compound & system & theory & remark & shortest O_ads–Pt_surf bond distance [Å] \\
\hline
O3 adsorbed on Pt(111), with a quarter layer of O in fcc hollows (2×2) & coverage 0.94 per nm², intact & vdW-DF2 & at best metastable, as a reacted form is lower in r2SCAN+rVV10; a bond of the surface opens & 2.08 \\